Computed values

When LiMgAs (F-43m) (start: r²SCAN) is calculated with derived from G0W0@r2SCAN, the computed absolute deviation of the G₀W₀ quasiparticle gap from 2.3 eV is 0.24 eV.